B2 TiCo [Pm-3m], Pb substituting for Co, 1 in 16 / GGA-PBEsol / density of states within about 0.4 eV of the Fermi level: 1.152 states/eV per atom / spin polarisation near the Fermi level: 7.26 % / net spin moment of the cell: 10.4 μB / largest spin moment on one atom: 0.933 μB